Sr2Pd3In [R-3m] by r2SCAN → colour parameter L* 79, a* value 7, b* (CIELAB color) 6, CIE 1976 a,b chroma 9
La4MgPt [F-43m] by r2SCAN (remark: metallic, and in good metals electrons carry most of the heat) → bulk-to-shear modulus ratio 2.43, vl 3.20 km s⁻¹, transverse wave speed cT 1.65 km s⁻¹, mean sound speed 1.85 km s⁻¹, Debye temperature (ΘD) 173 K, minimum lattice thermal conductivity 0.36 W m-1 K-1
P11H3 [Cm] by r2SCAN+rVV10 shifted to the HSE06 gap → computed absorption onset relative to the band gap 0.17 eV, threshold energy for direct absorption of 10 per micrometer 3.16 eV, coefficient of direct absorption for 589 nm light 0.078 per μm, ideal solar conversion efficiency of a 0.5 micron thick PV cell without phonon-assisted absorption 16.0 %
La2IrS5 [Pbam] by r2SCAN → ⟨V_Bader⟩(La) 19.7 Å³, ⟨V_Bader⟩(Ir) 16.5 Å³, ⟨V_Bader⟩(S) 23.1 Å³
C10H8Br2N2Pb [C2/c] by HSE06 → computed E_gap 2.7 eV
VCr2Ir5 [Immm] by r2SCAN → average QTAIM charge of V 1.31 e, average QTAIM charge of Cr 0.99 e, average QTAIM charge of Ir -0.66 e
ordered Mg3In0.5Ga0.5 [P4/mmm] by r2SCAN → average QTAIM charge of Mg 1.13 e, average QTAIM charge of In -3.20 e, average QTAIM charge of Ga -3.57 e
MgCo5MnO12 [P1] by r2SCAN+U+rVV10 shifted to the HSE06 gap → computed absorption onset relative to the band gap 0.05 eV, threshold energy for direct absorption of 10 per micrometer 2.78 eV, coefficient of direct absorption for 589 nm light 0.00 per μm, ideal solar conversion efficiency of a 0.5 micron thick PV cell without phonon-assisted absorption 9.8 %
Sr3Cu2Ge3 [Cmcm] by r2SCAN → ρλ along the worst axis 78.3 ×10⁻¹⁶ Ω m²
Sc4MgRh2Pd [R-3m] by r2SCAN → interband contribution to ε2 at 3 eV 11, interband contribution to ε2 at 5 eV 11
CaZnGa [C2/m] by r2SCAN → Ca-3d N(EF) per eV per Ca atom 0.40, Zn-3d N(EF) per eV per Zn atom 0.009, Ga-4s N(EF) per eV per Ga atom 0.027, Ga-4p N(EF) per eV per Ga atom 0.51
CaY2Mg6 [P6/mmm] by r2SCAN → volume-specific absorption cross-section σ_abs/V of a small sphere in H₂O (400–700 nm) 26 μm²/μm³, volume-specific absorption cross-section σ_abs/V of a small sphere in H₂O (700–1350 nm) 6.1 μm²/μm³
C8H16N2O6Zn [P2_1/c] by r2SCAN+rVV10 → carbon 2p occupation number per atom 2.6, VBM-referenced center of mass of the occupied C 2p partial DOS -5.31 eV, oxygen 2p occupation number per atom 4.9, VBM-referenced center of mass of the occupied O 2p partial DOS -3.74 eV
FrLiZnSe2 [I-4m2] by r2SCAN+rVV10 → formation enthalpy -1.3 eV per atom
Ta2CoNiIr2Zn2 [P-4m2] by r2SCAN → Ta-5d N(EF) per eV per Ta atom 0.59, Co-3d N(EF) per eV per Co atom 0.31, Ni-3d N(EF) per eV per Ni atom 0.72, Ir-5d N(EF) per eV per Ir atom 0.32, Zn-3d N(EF) per eV per Zn atom 0.009
WMn3Pt12 [P4/mmm] by r2SCAN → formation enthalpy -0.5 eV per atom
Mg6Au10Zn [P-31m] by r2SCAN → volume-specific absorption cross-section σ_abs/V of a small sphere in H₂O (400–700 nm) 15 μm²/μm³, volume-specific absorption cross-section σ_abs/V of a small sphere in H₂O (700–1350 nm) 1.9 μm²/μm³
Y3BiO6 [R-3] by r2SCAN → r²SCAN bandgap excluding SOC 3.15 eV
C6H18Cl4P2Re [P2_1/c] by r2SCAN+rVV10 → minimum carbon–hydrogen bond distance d_min 1.09 angstrom, minimum carbon–phosphorus bond distance d_min 1.81 angstrom, minimum rhenium–chlorine bond distance d_min 2.34 angstrom
TiV3In2C2 [P3m1] by r2SCAN → formation enthalpy -0.5 eV per atom
TiFeRuIr [F-43m] by r2SCAN → elastic modulus c11 388 GPa, elastic modulus c12 168 GPa, elastic modulus c44 127 GPa
SiOF2 [Pbcm] by r2SCAN+rVV10 → E above hull 11 meV atom⁻¹, cohesive energy (E_coh) 5.64 eV per atom, crystallographic density Dx 2.63 g/cm3
ZrTiGe2Sb2 [P4mm] by r2SCAN → average QTAIM charge of Zr 1.45 e, average QTAIM charge of Ti 1.30 e, average QTAIM charge of Ge -0.60 e, average QTAIM charge of Sb -0.77 e
V10Ge6B [P-31m] by r2SCAN → minimum vanadium–boron bond distance d_min 2.14 angstrom, NN V–V separation 2.46 angstrom, minimum vanadium–germanium bond distance d_min 2.50 angstrom